orthorhombic ordered Ga0.75Al0.25P0.25As0.75 in Pmm2, orthorhombic, biaxial ε∥ = +1.5%, (001) plane; mBEEF (remark: doubtful: the cell may not be fully relaxed); cell volume per atom 22.8 A^3/atom
Lu3TaO7 in C2221, on the lattice of La3TaO7; DFT (LDA); theoretical minimum direct energy gap 3.322 eV
orthorhombic CaSiPAs in I2_12_12_1, orthorhombic; DFT-PBEsol; E_f -0.63 eV per atom
trigonal ordered Ba0.5Sr0.5CuZn in P-3m1, trigonal; r2SCAN+SOC (remark: doubtful); N(E) within ~0.2 eV of EF 0.577 states/eV per atom
cubic NiIr in Pm-3m, cubic, cell parameters taken from IrAl; MACE-MPA-0 (machine-learned potential) (remark: without LO-TO splitting); maximum zone-center phonon frequency (no LO-TO splitting) 175 1/cm
tetragonal Ga3NAs2 in I-4m2, tetragonal, biaxial ε∥ = +1%, (001) plane; MS-PBEl; theoretical band gap 0.00 eV
hexagonal Nb2Ba4O9 in P6_3/m, hexagonal; DSH; theoretical minimum direct energy gap 6.696 eV
hexagonal Zn4AuTi in P6/mmm, hexagonal, cell parameters taken from ZrAuZn4; PBEsol+DMFT; largest long-lived d-shell local moment in the paramagnetic state 0.461 μB; largest unscreened (instantaneous) d-shell local moment 1.852 μB; quasiparticle mass enhancement factor m*/mb 1.309
tetragonal NiPtNb2 in P4/mmm, tetragonal; hybrid DFT (HSE06); N(E) within ~0.2 eV of EF 0.511 states/eV per atom; modulus of rigidity (Hill average) 89.75 GPa; E_Hill 238.2 GPa; elastic constant C11 283.6 GPa; elastic constant C12 235.4 GPa; elastic constant C13 158.3 GPa
triclinic AlSb3Nb4O16 in P1, triclinic; DFT (r2SCAN); density 5.031 g/cm3; average nearest-neighbor distance ⟨dNN⟩ 1.892 Å; a-axis length 5.327 Å; lattice constant b 7.553 Å; ⟨dNN⟩ (Al site, 5-fold coordination) 1.886 Å
monoclinic ordered Hf0.75Zr0.25B in Cm, monoclinic; DFT (r2SCAN); density 10.64 g/cm3; average nearest-neighbor distance ⟨dNN⟩ 2.213 Å; a-axis length 7.040 Å; lattice constant b 6.464 Å; c 4.922 Å; conventional unit cell angle β 110.9 deg
Ba2SrPbTe4 in P2/m; hybrid DFT (HSE06); theoretical band gap 2.64 eV
orthorhombic ordered In0.2Al0.8Sb in Imm2, orthorhombic, biaxial ε∥ = +3%, (001) plane; r2SCANh; theoretical band gap 1.43 eV
monoclinic SnPbSSe in P2/m, monoclinic, biaxial ε∥ = -1.6%, (010) plane; DFT (r2SCAN) (remark: without LO-TO splitting); maximum zone-center phonon frequency (no LO-TO splitting) 207 1/cm
ScIr2NiB in P4/mmm; hybrid DFT (HSE06); N(E) within ~0.2 eV of EF 0.102 states/eV per atom
monoclinic AgCu2Gd3O6 in C2/m, monoclinic; PBEsol+SOC; harmonic mean of the directional hole effective masses 1.450 m₀; maximum atom-resolved spin moment 6.718 μB; max. abs. orbital moment on a single atom 0.020 μB
tetragonal VGeO4 in I-4, tetragonal, -2% strain applied along the [001] axis; hybrid DFT (HSE06); magnetic moment per atom 0.17 μB/atom
orthorhombic ZrMg2GeN4 in Pmn2_1, orthorhombic; DFT-PBEsol; frequency of the lowest Γ-point optical mode (negative values denote imaginary frequencies) 119.1 1/cm; mean electronic dielectric constant ε∞ 5.671; direction-averaged n(0) 2.381
tetragonal Al5CoLa in P4/mmm, tetragonal, 3 GPa; DFT-PBEsol; frequency of the lowest Γ-point optical mode (negative values denote imaginary frequencies) 147.9 1/cm
tetragonal ordered In0.5Ga0.5Te in P4/mmm, tetragonal, 6 GPa; r2SCAN+rVV10 (remark: doubtful); mean carrier speed at the Fermi energy 8.432 10⁵ m/s
ScSiTe3 in P-31m; SCAN+rVV10; harmonic mean of the directional hole effective masses 0.301 m₀
orthorhombic InCuSb in Fmmm, orthorhombic; vdW-DF-C09; N(E) within ~0.2 eV of EF 0.374 states/eV per atom
cubic Hf4BN3 in Pm-3m, cubic; hybrid DFT (HSE06); theoretical band gap 0.00 eV
rhombohedral RhKTe2 in R-3m, rhombohedral; PBEsol+DMFT; largest long-lived d-shell local moment in the paramagnetic state 0.012 μB; largest unscreened (instantaneous) d-shell local moment 1.129 μB